r²SCAN run on columbite Nb2MgO6 finished: one-dimensional r.m.s. amplitude of vibration of magnesium atoms at 298 K = 0.076 Å, one-dimensional r.m.s. amplitude of vibration of niobium atoms at 298 K = 0.061 Å, one-dimensional r.m.s. amplitude of vibration of oxygen atoms at 298 K = 0.076 Å
r²SCAN run on CaInF5 (C2/c) finished: one-dimensional r.m.s. amplitude of vibration of calcium atoms at 298 K = 0.097 Å, one-dimensional r.m.s. amplitude of vibration of indium atoms at 298 K = 0.085 Å, one-dimensional r.m.s. amplitude of vibration of fluorine atoms at 298 K = 0.159 Å
r²SCAN run on ZnCaOS (Pnma, #62) finished: one-dimensional r.m.s. amplitude of vibration of calcium atoms at 298 K = 0.091 Å, one-dimensional r.m.s. amplitude of vibration of zinc atoms at 298 K = 0.093 Å, one-dimensional r.m.s. amplitude of vibration of oxygen atoms at 298 K = 0.089 Å, one-dimensional r.m.s. amplitude of vibration of sulfur atoms at 298 K = 0.088 Å
r²SCAN run on YCo4B4 (P42/nmc) finished: one-dimensional r.m.s. amplitude of vibration of yttrium atoms at 298 K = 0.059 Å, one-dimensional r.m.s. amplitude of vibration of cobalt atoms at 298 K = 0.061 Å, one-dimensional r.m.s. amplitude of vibration of boron atoms at 298 K = 0.076 Å
r²SCAN run on ZrScAgS4 (Imma, #74) finished: one-dimensional r.m.s. amplitude of vibration of silver atoms at 298 K = 0.123 Å, one-dimensional r.m.s. amplitude of vibration of scandium atoms at 298 K = 0.101 Å, one-dimensional r.m.s. amplitude of vibration of zirconium atoms at 298 K = 0.102 Å, one-dimensional r.m.s. amplitude of vibration of sulfur atoms at 298 K = 0.097 Å
r²SCAN run on WLiNa3O5 (P-1, #2) finished: one-dimensional r.m.s. amplitude of vibration of sodium atoms at 298 K = 0.102 Å, one-dimensional r.m.s. amplitude of vibration of lithium atoms at 298 K = 0.117 Å, one-dimensional r.m.s. amplitude of vibration of tungsten atoms at 298 K = 0.069 Å, one-dimensional r.m.s. amplitude of vibration of oxygen atoms at 298 K = 0.084 Å
r²SCAN run on HfCr3Cu2Se8 (R-3m, #166) finished: one-dimensional r.m.s. amplitude of vibration of copper atoms at 298 K = 0.104 Å, one-dimensional r.m.s. amplitude of vibration of chromium atoms at 298 K = 0.086 Å, one-dimensional r.m.s. amplitude of vibration of hafnium atoms at 298 K = 0.104 Å, one-dimensional r.m.s. amplitude of vibration of selenium atoms at 298 K = 0.088 Å
r²SCAN run on AlInMnS4 (I-4, #82) finished: one-dimensional r.m.s. amplitude of vibration of manganese atoms at 298 K = 0.115 Å, one-dimensional r.m.s. amplitude of vibration of indium atoms at 298 K = 0.109 Å, one-dimensional r.m.s. amplitude of vibration of aluminum atoms at 298 K = 0.099 Å, one-dimensional r.m.s. amplitude of vibration of sulfur atoms at 298 K = 0.107 Å